DFT results

HSE06 predicts that a Ge atom (bonded to 3 Si at 2.40 to 2.66 Å and 1 Ge at 2.45 Å; 2.1 Å from the defect's centre; 6.6 Å into the Si0.5Ge0.5 from the interface) at a Ge vacancy (charge -2; 7.8 Å into the Si0.5Ge0.5 from the interface) in a stack of fully strained Si₀.₅Ge₀.₅ on Si(001) (remark: one small model of the interface) has an IAO-derived net atomic charge q(Ge) in the ground state of -0.15 e. HSE06 gives an added Ge atom (bonded to 3 N at 1.78 to 1.80 Å; 1.2 Å into the GaN from the interface at the Ga face (0001) of GaN) at a Ga dangling bond (backed by three N) with Ge in place of the Ga (charge +2; 1.2 Å into the GaN from the interface at the Ga face (0001) of GaN) in a stack of SiO₂ on the polar planes of GaN (remark: one small model of the interface) an IAO-derived net atomic charge q(Ge) in the ground state of 1.35 e.